r²SCAN predicts that a (10-10)-oriented TiCrC2 surface (R-3m, No. 166) (film 3.4 angstroms in thickness) (remark: doubtful: it includes the strain energy of another functional's geometry) has a surface energy of 2.79 J/m².

SevenNet-0+D3(BJ) (machine-learned potential) predicts that the (11-20) surface of CuPt-ordered Ga2PAs (R3m) (9.7 Å film) has a surface energy of 0.90 J/m².

GGA-PBE predicts that a (11-20)-oriented Ga2PSb surface (P3m1, No. 156) (film 8.3 angstroms in thickness) has a surface energy of 0.34 J/m².

EAM (force field) predicts that a (0001)-oriented W4Re surface (R-3m, No. 166) (film 4.5 angstroms in thickness) has a surface energy of 3.06 J/m².

LDA predicts that the (010) surface of SrF2 (Pnma) (3.8 Å film) (remark: doubtful: it includes the strain energy of another functional's geometry) has a surface energy of 0.66 J/m². When SrF2 (fluorite, Fm-3m) is measured, the surface energy is 0.42 J/m² (controlled cleavage).

PBE+D3(BJ) predicts that a (100)-oriented BaLa2Cl8 surface (C2/m, No. 12) (film 8.4 angstroms in thickness) (remark: doubtful: it includes the strain energy of another functional's geometry) has a surface energy of 0.41 J/m².

r²SCAN predicts that a (100)-oriented NaGa4 surface (I4/mmm, No. 139) (film 8.4 angstroms in thickness) has a surface energy of 0.67 J/m².

GGA-PBE gives a (100)-oriented Pb3Cd2Te5 surface (C2/m, No. 12) (film 19.2 angstroms in thickness) (remark: doubtful: it includes the strain energy of another functional's geometry) a surface energy of 0.26 J/m².

MACE-MPA-0 (machine-learned potential) predicts that a (11-20)-oriented TaNbC2 surface (P-6m2, No. 187) (film 4.6 angstroms in thickness) has a surface energy of 2.31 J/m².

MACE-MPA-0 (machine-learned potential) predicts that a (11-20)-oriented Si2CGe surface (R3m, No. 160) (film 6.9 angstroms in thickness) has a surface energy of 0.73 J/m².

PET-OMat-S (machine-learned potential) gives a (110)-oriented AlN surface (F-43m, No. 216) (film 15.5 angstroms in thickness) a surface energy of 2.27 J/m².

WC predicts that the (100) surface of NbMo (Cmmm) (6.5 Å film) (remark: doubtful: it includes the strain energy of another functional's geometry) has a surface energy of 3.41 J/m².